formula; case; functional; remark; result
In-Ga-O in the amorphous phase (In:Ga at. ratio 1:1); "O atom (bonded to 3 In and 1 Ga; 3.28 Å from the defect) at an O vacancy holding two H (charge +2; as one H on metal and a hydroxyl; the missing O was bonded to 1 In and 2 Ga; nearest metals Ga at 1.8 Å, Ga at 1.9 Å, In at 2.4 Å, Ga at 3.4 Å and In at 3.8 Å)"; r2SCAN meta-GGA; "not checked against measurements; a learned potential made the glass; without the cell's charged background, about 0.2 eV higher per unit of positive charge; with the core hole its sign may differ"; "O 1s binding energy shift in the initial-state approximation, relative to the O mean in the pristine film 0.99 eV; initial-state chemical shift of the O 1s XPS binding energy from the same atom's defect-free value 0.19 eV"
underdense amorphous InGaZnO4 of density 4.75 g/cm³; O atom (neighbours Zn at 1.84 Å (which has 3 O), Zn at 1.90 Å (4 O), In at 2.07 Å (6 O)), quenched, defect-free, sample ID 3; r2SCAN meta-GGA; "not checked against measurements; a learned potential made the glass"; O 1s binding energy shift in the initial-state approximation, relative to the O mean in the pristine film -0.28 eV
amorphous multicomponent oxide with In, Ga and Zn cations in a mole ratio of 3:1:2; "O atom (bonded to 2 Ga and 1 Zn; 2.99 Å from the defect) at an O vacancy holding one H (charge +1; as H on metal; the missing O was bonded to 2 In and 2 Zn; nearest metals Zn at 1.8 Å, In at 2.1 Å, In at 2.5 Å, Zn at 2.6 Å and In at 3.1 Å)"; r2SCAN meta-GGA; "not checked against measurements; a learned potential made the glass; without the cell's charged background, about 0.2 eV higher per unit of positive charge; with the core hole its sign may differ"; "O 1s binding energy shift in the initial-state approximation, relative to the O mean in the pristine film 0.00 eV; initial-state chemical shift of the O 1s XPS binding energy from the same atom's defect-free value -0.12 eV"
amorphous multicomponent oxide with In, Ga and Zn cations in a mole ratio of 5:1:3; "O atom (bonded to 2 In and 2 Zn; 3.75 Å from the defect) at an O vacancy (charge 0; the missing O was bonded to 2 In, 1 Ga and 1 Zn; nearest metals In at 1.6 Å, In at 2.0 Å, Zn at 2.5 Å, Ga at 2.8 Å and Zn at 3.6 Å)"; r2SCAN meta-GGA; "not checked against measurements; a learned potential made the glass; with the core hole its sign may differ"; "O 1s binding energy shift in the initial-state approximation, relative to the O mean in the pristine film 0.33 eV; initial-state chemical shift of the O 1s XPS binding energy from the same atom's defect-free value 0.01 eV"
amorphous Ga2O3; "O atom (bonded to 4 Ga; 3.40 Å from the defect) at interstitial H (charge +1; as a hydroxyl; nearest metals Ga at 2.3 Å, Ga at 2.6 Å, Ga at 2.7 Å, Ga at 2.8 Å and Ga at 2.9 Å)"; r2SCAN meta-GGA; "not checked against measurements; a learned potential made the glass; includes a lasting rearrangement of the glass; without the cell's charged background, about 0.2 eV higher per unit of positive charge; with the core hole its sign may differ"; "O 1s binding energy shift in the initial-state approximation, relative to the O mean in the pristine film 0.36 eV; initial-state chemical shift of the O 1s XPS binding energy from the same atom's defect-free value 0.06 eV"
amorphous multicomponent oxide with In, Ga and Zn cations in a mole ratio of 3:1:1; O atom (neighbours Ga at 1.94 Å (which has 4 O), In at 2.07 Å (4 O), In at 2.19 Å (6 O), In at 2.30 Å (6 O)), quenched, defect-free, sample ID 2; r2SCAN meta-GGA; "not checked against measurements; a learned potential made the glass"; O 1s binding energy shift in the initial-state approximation, relative to the O mean in the pristine film 0.88 eV
amorphous multicomponent oxide with In, Ga and Zn cations in a mole ratio of 2:2:1; "O atom (bonded to 2 In and 1 Ga; 2.80 Å from the defect) at interstitial H (charge -1; as a hydroxyl; nearest metals Ga at 2.3 Å, In at 2.7 Å, Ga at 2.9 Å, In at 2.9 Å and Ga at 2.9 Å)"; r2SCAN meta-GGA; "not checked against measurements; a learned potential made the glass; metals trap two of the electrons, and in HSE06 such forms are almost never as stable as charge +1; without the cell's charged background, about 0.2 eV higher per unit of positive charge; with the core hole its sign may differ"; "O 1s binding energy shift in the initial-state approximation, relative to the O mean in the pristine film 0.19 eV; initial-state chemical shift of the O 1s XPS binding energy from the same atom's defect-free value 0.13 eV"
amorphous Ga-Zn oxide (Ga:Zn = 1:5); "O atom (bonded to 1 Ga and 2 Zn; to 1 Ga and 3 Zn without the defect; 3.82 Å from the defect) at interstitial H (charge +1; as a hydroxyl; nearest metals Zn at 2.3 Å, Zn at 2.4 Å, Zn at 2.5 Å, Zn at 2.7 Å and Zn at 2.7 Å)"; r2SCAN meta-GGA; "not checked against measurements; a learned potential made the glass; includes a lasting rearrangement of the glass; without the cell's charged background, about 0.2 eV higher per unit of positive charge; with the core hole its sign may differ"; "O 1s binding energy shift in the initial-state approximation, relative to the O mean in the pristine film -0.15 eV; initial-state chemical shift of the O 1s XPS binding energy from the same atom's defect-free value -0.17 eV"
amorphous multicomponent oxide with In, Ga and Zn cations in a mole ratio of 1:1:4; "O atom (bonded to 1 Ga and 3 Zn; 3.79 Å from the defect) at interstitial H (charge -1; as a hydroxyl; nearest metals Ga at 2.5 Å, Zn at 2.6 Å, Zn at 2.6 Å, In at 2.6 Å and Zn at 2.7 Å)"; r2SCAN meta-GGA; "not checked against measurements; a learned potential made the glass; it may ionize in a larger cell; metals trap two of the electrons, and in HSE06 such forms are almost never as stable as charge +1; without the cell's charged background, about 0.2 eV higher per unit of positive charge; with the core hole its sign may differ"; "O 1s binding energy shift in the initial-state approximation, relative to the O mean in the pristine film 0.17 eV; initial-state chemical shift of the O 1s XPS binding energy from the same atom's defect-free value -0.02 eV"
amorphous In-Ga-Zn oxide (In:Ga:Zn = 1:3:2); "O atom (bonded to 2 Ga and 1 Zn; to 1 In, 2 Ga and 1 Zn without the defect; 1.71 Å from the defect) at an O vacancy holding two H (charge +2; as one H on metal and a hydroxyl; the missing O was bonded to 1 Ga and 3 Zn; nearest metals Ga at 1.7 Å, Zn at 2.1 Å, Zn at 2.2 Å, Zn at 2.7 Å and Ga at 3.0 Å)"; r2SCAN meta-GGA; "not checked against measurements; a learned potential made the glass; includes a lasting rearrangement of the glass; without the cell's charged background, about 0.2 eV higher per unit of positive charge; with the core hole its sign may differ"; "O 1s binding energy shift in the initial-state approximation, relative to the O mean in the pristine film 0.29 eV; initial-state chemical shift of the O 1s XPS binding energy from the same atom's defect-free value 0.29 eV"
amorphous multicomponent oxide with In, Ga and Zn cations in a mole ratio of 1:4:1; "O atom (bonded to 1 In and 2 Ga; 3.59 Å from the defect) at an O vacancy (charge +2; the missing O was bonded to 3 Ga; nearest metals Ga at 1.8 Å, Ga at 2.1 Å, Ga at 2.3 Å, In at 2.8 Å and Ga at 3.3 Å)"; r2SCAN meta-GGA; "not checked against measurements; a learned potential made the glass; includes a lasting rearrangement of the glass; without the cell's charged background, about 0.2 eV higher per unit of positive charge; with the core hole its sign may differ"; "O 1s binding energy shift in the initial-state approximation, relative to the O mean in the pristine film -0.15 eV; initial-state chemical shift of the O 1s XPS binding energy from the same atom's defect-free value -0.42 eV"
amorphous In-Zn oxide (In:Zn = 5:1); "O atom (bonded to 3 In and 1 Zn; 2.84 Å from the defect) at interstitial H (charge -1; as H on metal; nearest metals In at 1.9 Å, In at 2.3 Å, Zn at 2.6 Å, Zn at 2.9 Å and In at 3.2 Å)"; r2SCAN meta-GGA; "not checked against measurements; a learned potential made the glass; usually not the lowest form at this charge; without the cell's charged background, about 0.2 eV higher per unit of positive charge; with the core hole its sign may differ"; "O 1s binding energy shift in the initial-state approximation, relative to the O mean in the pristine film 0.18 eV; initial-state chemical shift of the O 1s XPS binding energy from the same atom's defect-free value 0.01 eV"
In2O3 in the amorphous phase; "O atom (bonded to 3 In; 3.05 Å from the defect) at an O vacancy (charge +2; the missing O was bonded to 3 In; nearest metals In at 2.5 Å, In at 2.9 Å, In at 3.2 Å, In at 3.6 Å and In at 3.8 Å)"; r2SCAN meta-GGA; "not checked against measurements; a learned potential made the glass; includes a lasting rearrangement of the glass; without the cell's charged background, about 0.2 eV higher per unit of positive charge; with the core hole its sign may differ"; "O 1s binding energy shift in the initial-state approximation, relative to the O mean in the pristine film 0.12 eV; initial-state chemical shift of the O 1s XPS binding energy from the same atom's defect-free value 0.23 eV"
amorphous Ga-Zn oxide (Ga:Zn = 5:1); "O atom (bonded to 3 Ga; 2.51 Å from the defect) at interstitial H (charge -1; as a hydroxyl; nearest metals Zn at 2.4 Å, Ga at 2.4 Å, Ga at 2.9 Å, Ga at 3.1 Å and Ga at 3.6 Å)"; r2SCAN meta-GGA; "not checked against measurements; a learned potential made the glass; metals trap two of the electrons, and in HSE06 such forms are almost never as stable as charge +1; includes a lasting rearrangement of the glass; without the cell's charged background, about 0.2 eV higher per unit of positive charge; with the core hole its sign may differ"; "O 1s binding energy shift in the initial-state approximation, relative to the O mean in the pristine film -0.03 eV; initial-state chemical shift of the O 1s XPS binding energy from the same atom's defect-free value 0.54 eV"
In-Ga-O in the amorphous phase (In:Ga at. ratio 1:2); "O atom (bonded to 2 In and 1 Ga; 3.40 Å from the defect) at an O vacancy (charge 0; the missing O was bonded to 4 In; nearest metals In at 1.9 Å, In at 2.1 Å, In at 2.2 Å, Ga at 3.3 Å and In at 3.6 Å)"; r2SCAN meta-GGA; "not checked against measurements; a learned potential made the glass; with the core hole its sign may differ"; "O 1s binding energy shift in the initial-state approximation, relative to the O mean in the pristine film -0.26 eV; initial-state chemical shift of the O 1s XPS binding energy from the same atom's defect-free value -0.34 eV"
amorphous multicomponent oxide with In, Ga and Zn cations in a mole ratio of 1:1:2; "O atom (bonded to 1 Ga and 3 Zn; 2.88 Å from the defect) at an O vacancy holding one H (charge -1; as H on metal; the missing O was bonded to 1 In and 2 Zn; nearest metals Zn at 1.9 Å, Zn at 2.3 Å, Zn at 2.9 Å, In at 2.9 Å and Zn at 3.3 Å)"; r2SCAN meta-GGA; "not checked against measurements; a learned potential made the glass; it may ionize in a larger cell; metals trap two of the electrons, and in HSE06 such forms are almost never as stable as charge +1; includes a lasting rearrangement of the glass; without the cell's charged background, about 0.2 eV higher per unit of positive charge; with the core hole its sign may differ"; "O 1s binding energy shift in the initial-state approximation, relative to the O mean in the pristine film -0.14 eV; initial-state chemical shift of the O 1s XPS binding energy from the same atom's defect-free value 0.03 eV"
amorphous multicomponent oxide with In, Ga and Zn cations in a mole ratio of 4:2:3; "O atom (bonded to 4 In; 2.74 Å from the defect) at interstitial H (charge -1; as a hydroxyl; nearest metals Zn at 2.5 Å, In at 2.5 Å, In at 2.5 Å, In at 2.7 Å and Zn at 2.9 Å)"; r2SCAN meta-GGA; "not checked against measurements; a learned potential made the glass; it may ionize in a larger cell; metals trap two of the electrons, and in HSE06 such forms are almost never as stable as charge +1; without the cell's charged background, about 0.2 eV higher per unit of positive charge; with the core hole its sign may differ"; "O 1s binding energy shift in the initial-state approximation, relative to the O mean in the pristine film 0.09 eV; initial-state chemical shift of the O 1s XPS binding energy from the same atom's defect-free value -0.15 eV"
In-Ga-O in the amorphous phase (In:Ga at. ratio 3:1); "O atom (bonded to 2 In and 1 Ga; 3.44 Å from the defect) (the higher in shift of 2 such) at an O vacancy (charge 0; the missing O was bonded to 1 In and 2 Ga; nearest metals Ga at 2.0 Å, In at 2.0 Å, Ga at 2.7 Å, Ga at 3.2 Å and In at 3.5 Å)"; r2SCAN meta-GGA; "not checked against measurements; a learned potential made the glass; with the core hole its sign may differ"; "O 1s binding energy shift in the initial-state approximation, relative to the O mean in the pristine film -0.23 eV; initial-state chemical shift of the O 1s XPS binding energy from the same atom's defect-free value 0.03 eV"
amorphous In-Zn oxide (In:Zn = 1:2); "O atom (bonded to 1 In and 3 Zn; 3.23 Å from the defect) at interstitial H (charge -1; as a hydroxyl; nearest metals Zn at 2.3 Å, Zn at 2.6 Å, Zn at 2.6 Å, Zn at 2.6 Å and Zn at 2.7 Å)"; r2SCAN meta-GGA; "not checked against measurements; a learned potential made the glass; it may ionize in a larger cell; metals trap two of the electrons, and in HSE06 such forms are almost never as stable as charge +1; without the cell's charged background, about 0.2 eV higher per unit of positive charge; with the core hole its sign may differ"; "O 1s binding energy shift in the initial-state approximation, relative to the O mean in the pristine film -0.44 eV; initial-state chemical shift of the O 1s XPS binding energy from the same atom's defect-free value -0.51 eV"
amorphous multicomponent oxide with In, Ga and Zn cations in a mole ratio of 1:2:1; "O atom (bonded to 1 In and 2 Ga; 3.85 Å from the defect) at interstitial H (charge -1; as a hydroxyl; nearest metals Ga at 2.3 Å, In at 2.4 Å, Ga at 2.6 Å, Zn at 2.6 Å and In at 2.6 Å)"; r2SCAN meta-GGA; "not checked against measurements; a learned potential made the glass; metals trap two of the electrons, and in HSE06 such forms are almost never as stable as charge +1; includes a lasting rearrangement of the glass; without the cell's charged background, about 0.2 eV higher per unit of positive charge; with the core hole its sign may differ"; "O 1s binding energy shift in the initial-state approximation, relative to the O mean in the pristine film -0.04 eV; initial-state chemical shift of the O 1s XPS binding energy from the same atom's defect-free value 0.05 eV"
amorphous multicomponent oxide with In, Ga and Zn cations in a mole ratio of 2:3:1; "O atom (bonded to 1 In and 2 Ga; 2.98 Å from the defect) at an O vacancy holding one H (charge +1; as H on metal; the missing O was bonded to 1 In and 2 Ga; nearest metals Ga at 1.7 Å, In at 2.0 Å, Ga at 2.8 Å, Ga at 2.9 Å and Ga at 3.3 Å)"; r2SCAN meta-GGA; "not checked against measurements; a learned potential made the glass; without the cell's charged background, about 0.2 eV higher per unit of positive charge; with the core hole its sign may differ"; "O 1s binding energy shift in the initial-state approximation, relative to the O mean in the pristine film -0.12 eV; initial-state chemical shift of the O 1s XPS binding energy from the same atom's defect-free value -0.18 eV"
amorphous multicomponent oxide with In, Ga and Zn cations in a mole ratio of 2:1:1; "O atom (bonded to 1 In and 2 Ga; 3.93 Å from the defect) at an O vacancy holding one H (charge +1; as H on metal; the missing O was bonded to 3 In and 1 Zn; nearest metals In at 1.9 Å, In at 2.2 Å, In at 2.3 Å, Ga at 3.5 Å and Zn at 3.5 Å)"; r2SCAN meta-GGA; "not checked against measurements; a learned potential made the glass; includes a lasting rearrangement of the glass; without the cell's charged background, about 0.2 eV higher per unit of positive charge; with the core hole its sign may differ"; "O 1s binding energy shift in the initial-state approximation, relative to the O mean in the pristine film 0.10 eV; initial-state chemical shift of the O 1s XPS binding energy from the same atom's defect-free value -0.09 eV"
amorphous multicomponent oxide with In, Ga and Zn cations in a mole ratio of 2:1:2; "O atom (bonded to 3 In and 1 Ga; 2.99 Å from the defect) at an O vacancy holding one H (charge -1; as H on metal; the missing O was bonded to 1 In, 1 Ga and 1 Zn; nearest metals Ga at 1.9 Å, Zn at 1.9 Å, In at 2.2 Å, In at 3.5 Å and Ga at 3.5 Å)"; r2SCAN meta-GGA; "not checked against measurements; a learned potential made the glass; it may ionize in a larger cell; metals trap two of the electrons, and in HSE06 such forms are almost never as stable as charge +1; without the cell's charged background, about 0.2 eV higher per unit of positive charge; with the core hole its sign may differ"; "O 1s binding energy shift in the initial-state approximation, relative to the O mean in the pristine film -0.14 eV; initial-state chemical shift of the O 1s XPS binding energy from the same atom's defect-free value -0.31 eV"
In-Zn-O in the amorphous phase (In:Zn at. ratio 1:3); "O atom (bonded to 1 In and 3 Zn; 3.58 Å from the defect) at interstitial H (charge +1; as a hydroxyl; nearest metals Zn at 2.5 Å, Zn at 2.5 Å, Zn at 2.6 Å, Zn at 2.6 Å and Zn at 2.6 Å)"; r2SCAN meta-GGA; "not checked against measurements; a learned potential made the glass; includes a lasting rearrangement of the glass; without the cell's charged background, about 0.2 eV higher per unit of positive charge; with the core hole its sign may differ"; "O 1s binding energy shift in the initial-state approximation, relative to the O mean in the pristine film 0.21 eV; initial-state chemical shift of the O 1s XPS binding energy from the same atom's defect-free value -0.23 eV"